{"compound": "monoclinic Ru-Co-Ni compound RuCo₆Ni", "space_group": "Pm, No. 6", "system": "-1.5% axial strain in the [001] direction", "method": "DFT (PBEsol)", "longest Co bond length in the first coordination shell [Å]": 2.536, "avg. transverse strain εT [%]": 0.323}
{"compound": "CoNi3B2", "space_group": "Fmm2", "system": "+3% uniaxial strain along [001]", "method": "DFT (PBE)", "longest Co bond length in the first coordination shell [Å]": 2.707, "avg. transverse strain εT [%]": -0.856}
{"compound": "tetragonal Nb-Ru-Co-Al compound NbRuCoAl", "space_group": "P4mm, No. 99", "system": "(001) in-plane biaxial strain of -1.6%", "method": "DFT (PBEsol)", "remark": "doubtful", "longest Co bond length in the first coordination shell [Å]": 3.040}
{"compound": "monoclinic Rh-Pt-Co-Al compound RhPtCo₃Al₁₀", "space_group": "Pm, No. 6", "system": "(001) in-plane biaxial strain of +2.25%", "method": "DFT (PBEsol)", "longest Co bond length in the first coordination shell [Å]": 2.693, "strain along the (001) plane normal [%]": -1.434}
{"compound": "monoclinic Co-Au-Cu compound CoAu₂Cu", "space_group": "C2/m, No. 12", "system": "at 3 gigapascals", "method": "DFT (PBEsol)", "longest Co bond length in the first coordination shell [Å]": 2.791, "volume change [%]": -1.629}
{"compound": "orthorhombic Mn-Fe-Co-Ni compound MnFe₂CoNi₈", "space_group": "Pmm2, No. 25", "system": "(010) in-plane biaxial strain of -0.8%", "method": "DFT (PBE)", "longest Co bond length in the first coordination shell [Å]": 2.553, "strain along the (010) plane normal [%]": 0.837}
{"compound": "monoclinic cobalt hafnium zirconium silicide (Co₄HfZrSi₄)", "space_group": "C2/m, No. 12", "system": "+3% axial strain in the [100] direction", "method": "DFT (PBEsol)", "longest Co bond length in the first coordination shell [Å]": 2.245, "avg. transverse strain εT [%]": -0.756}
{"compound": "orthorhombic Mn-Fe-Co-Ni compound MnFeCo₂Ni₄", "space_group": "Pmm2, No. 25", "system": "-2% axial strain in the [100] direction", "method": "DFT (PBE)", "longest Co bond length in the first coordination shell [Å]": 2.557, "avg. transverse strain εT [%]": 0.724}
{"compound": "monoclinic cobalt palladium telluride (CoPdTe₄)", "space_group": "P2/m, No. 10", "system": "(001) in-plane biaxial strain of -1.6%", "method": "DFT-LDA", "longest Co bond length in the first coordination shell [Å]": 2.509, "strain along the (001) plane normal [%]": 1.236}
{"compound": "orthorhombic calcium cobalt oxide (CaCo₂O₄)", "space_group": "Cmcm, No. 63", "system": "(001) in-plane biaxial strain of -2.25%", "method": "DFT-LDA", "longest Co bond length in the first coordination shell [Å]": 2.016, "strain along the (001) plane normal [%]": 2.176}
{"compound": "HfCoNi2Si4", "space_group": "Pm", "system": "-1% uniaxial strain along [100]", "method": "DFT (PBEsol)", "longest Co bond length in the first coordination shell [Å]": 2.488, "avg. transverse strain εT [%]": 0.395}
{"compound": "monoclinic ruthenium cobalt silicide (RuCo₄Si₁₀)", "space_group": "C2/m, No. 12", "system": "+0.75% axial strain in the [010] direction", "method": "DFT (PBE)", "longest Co bond length in the first coordination shell [Å]": 2.397, "avg. transverse strain εT [%]": -0.265}
{"compound": "orthorhombic Co-Pd-In-Bi compound Co₃Pd₃In₂Bi₂", "space_group": "Pmm2, No. 25", "system": "(010) in-plane biaxial strain of +1%", "method": "DFT (PBEsol)", "longest Co bond length in the first coordination shell [Å]": 2.928, "strain along the (010) plane normal [%]": -0.534}
{"compound": "orthorhombic cobalt tungsten phosphide (CoWP)", "space_group": "Pnma, No. 62", "system": "+2% axial strain in the [010] direction", "method": "DFT (PBEsol)", "longest Co bond length in the first coordination shell [Å]": 2.336, "avg. transverse strain εT [%]": -0.604}
{"compound": "Fe3CoNi2", "space_group": "Pmmm", "system": "at 5 GPa", "method": "DFT (PBE)", "longest Co bond length in the first coordination shell [Å]": 2.518, "volume change [%]": -2.459}
{"compound": "Na2CoRuO4", "space_group": "C2/m", "system": "+1.6% biaxial strain in the (100) plane", "method": "DFT (PBE)", "longest Co bond length in the first coordination shell [Å]": 2.168, "strain along the (100) plane normal [%]": -1.167}